When gaseous Ta(OMe)⁺ (quartet, cation of: methoxotantalum) is calculated with ωB97X-D3(BJ) (remark: a ground state's spin is unsure), the Ta–O interatomic distance is 1.767 Å.

We ran ωB97X-D3(BJ) on gaseous Ta(OEt)2 (name: diethoxotantalum) (remark: a ground state's spin is unsure) and found that its center-to-ligand Ta-O separation is 1.867 Å and its θ(O–Ta–O) is 175 °.

We ran ωB97X-D3(BJ) on gaseous TaOCl3⁻ (doublet, anion of: trichlorooxotantalum) and found that its Ta–O interatomic distance is 1.726 Å, its shortest central atom–ligand distance d(Ta–Cl) is 2.368 Å, its longest Ta–Cl distance from the central atom to a ligand is 2.402 Å, its narrowest Cl–Ta–Cl angle is 91 °, its largest angle subtended at Ta by two Cl atoms is 115 ° and its smallest angle subtended at tantalum by its chlorine and oxygen neighbours is 110 °.

We ran B3LYP-D4/C-PCM on the first intermediate species in the mechanism by which HF2⁻ splits the Ta–O linkage of TaO(OH)2–OTaO(OH)2 (a molecular cluster model of Ta2O5) in water (3 further explicit waters, etchant at 1 mol/L, a path on which the metal first binds the new group; at this point: with the bond whole and a new group other than water on the metal) and found that its r(Ta–O_leaving) is 1.874 Å, its Ta-F bond length (entering group) is 1.992 Å and its entering group–reaction centre–leaving group bond angle is 168 °.